Simulation summary

H_i in an m-HfO2(010) stack between TiN(001) electrodes with 7.5 O/nm² in excess (embedded 3.9 Å in the electrode at interface 2, 9.4×10¹³ cm⁻²) was studied in LAK (remark: one site in one model; only metastable here), where its Bader charge on H equals 0.21 e.